## trigonal hafnium tantalum niobium carbide HfTa9Nb2C6 in P31m, No. 157
r2SCAN, intrinsic part, bands filled at 300 K results
remark: two meshes differ by 19
SHC for spin along the spin-current direction (r2SCAN): 27 ħ/e S/cm